Computed values

Compound	System	Theory	Remark	Result
W(110)-(2×1) with 0.5 ML of O in threefold hollow sites	N atom (in C6H18HfN3; bonded to 2 C and Hf, and to W of the surface) of the adsorbed product of the step Hf(NMe2)4 → Hf(NMe2)3* + NMe2*, areal coverage of 0.88 per square nanometer	r²SCAN+rVV10	the product may have lower forms	distance from N to its nearest bonded C neighbour 1.47 angstrom; maximum N–C bond length 1.48 angstrom; internuclear distance of the nitrogen-hafnium bond 2.17 angstrom; adsorbate–surface N–W bond length 2.41 angstrom; vertical offset Δz from the highest non-H atom of the pre-adsorption surface 1.4 angstrom
bare C54-TiSi2(001)	N atom (in C9H17N2Zr; bonded to 2 C and Zr) of reacted ZrCp(NMe2)3 (split into C9H17N2Zr (on Si and Ti) and C2H6N (on Ti)), coverage 0.64 per nm²	r²SCAN+rVV10	the thin slab distorts; the surface is metastable, as it has a lower form; other products may be lower	distance from N to its nearest bonded C neighbour 1.45 angstrom; maximum N–C bond length 1.46 angstrom; internuclear distance of the nitrogen-zirconium bond 2.15 angstrom; vertical offset Δz from the highest non-H atom of the pre-adsorption surface 3.5 angstrom